Calculated properties

CrMo3C2N2 [P-6m2], (11-20) facet, 4.2 Å film; DFT-PBEsol (remark: doubtful); DOS near E_F (about ±0.2 eV): 0.682 states/eV per atom
TiGeSb [P4/nmm], (100) facet, 5.5 Å film; DFT-PBEsol; DOS near E_F (about ±0.2 eV): 0.913 states/eV per atom
CoNiAl2 [P2_1], (001) facet, 4.6 Å film; DFT-PBE; DOS near E_F (about ±0.2 eV): 0.909 states/eV per atom
Ru, thin film exposing the (10-10) face, about 9 Å thick; PBE+D2; DOS near E_F (about ±0.2 eV): 1.318 states/eV per atom
alpha-MoSi2 [I4/mmm], (001) surface, 15.6 Å film; DFT (r2SCAN); DOS near E_F (about ±0.2 eV): 0.182 states/eV per atom
CoPdSi2 [P2_1], (001) facet, 4.6 Å film; DFT-PBEsol; DOS near E_F (about ±0.2 eV): 0.519 states/eV per atom
CuZn [R-3m], (10-10) surface, 6.0 Å film; DFT-PBE (remark: doubtful); DOS near E_F (about ±0.2 eV): 0.350 states/eV per atom
BaZn2P2 [I4/mmm]; DFT-PBEsol (remark: doubtful); DOS near E_F (about ±0.2 eV): 0.047 states/eV per atom